{"formula": "monoclinic Bi5Ir2O12", "sg": "C2/m", "xc": "DFT-r2SCAN", "incompressibility [GPa]": 120}
{"formula": "orthorhombic SrZnIn3", "sg": "Cmcm", "xc": "DFT-r2SCAN", "incompressibility [GPa]": 47}